Computed values

| Formula | Space group | Case | Theory | Remark | Result |
|---|---|---|---|---|---|
| solid C10H20ClN2Sb (SMILES CC(C)(C)[N]1C=C[N](C(C)(C)C)[Sb]1[Cl]) | - | molecular crystal, space group 61 (Pbca), unit cell of 8 formula units | r2SCAN+rVV10//rev-vdW-DF2 | the same calculation in rev-vdW-DF2 missed its lab check on differences between like compounds; melting and decomposition are ignored; the crystal's bond lengths may be wrong, to judge by measurements; the molecule's bonding changes as it leaves the crystal | log10 VP (Pa, 25 °C) -3.5; log10 VP (Pa, 100 °C) 0.4; log10 VP (Pa, 150 °C) 2.2; log10 VP (Pa, 200 °C) 3.7; equilibrium sublimation temperature at p = 1 Torr 420 K |
| α-cristobalite SiO2(101) with 4.9 single silanols per nm² | - | C atom (in C7H9O3Ru; bonded to 3 C and Ru) of the adsorbed product of the step O-Ru(EtCp)* + O3 → O-Ru(EtCpO3)* (earlier: Ru(EtCp)(dmpd) binds at O-H and loses dmpd as Hdmpd; dmpd = 2,4-dimethylpentadienyl), coverage 0.61 per nm² | HSE06 ΔSCF on r2SCAN+rVV10 geometries | not checked against measurements; the product may have lower forms | core-level C 1s binding-energy shift (relative to C bonded to 3 C and Ru in gaseous Ru(EtCp)(dmpd), 1.42, 1.43, 1.50 and 2.23 Å from its heavy neighbours) 0.10 eV |
| antipolar orthorhombic (Pbca) Hf0.5Zr0.5O2 with Al on 6.25% of the cation sites and F on 3.12% of the anion sites | - | stress-free, one quasi-random Hf15Zr15Al2O62F2 cell | DFT-r2SCAN | not checked against measurements | calculated VBM–CBM gap (counting any defect levels) 4.34 eV |
| cubic Y2O3 | Ia-3 | Fe on Y's site, on the Y site with 6 O neighbours at a mean 2.28 Å, net spin 5 μB at charge 0 and 4 μB at charge -1 | DFT-r2SCAN | such energies were too low in their lab check | vertical emission energy for radiative capture of an electron by the defect in charge state 0 0.67 eV; E_opt (vertical), electron photoionization to the conduction band from charge -1 2.82 eV |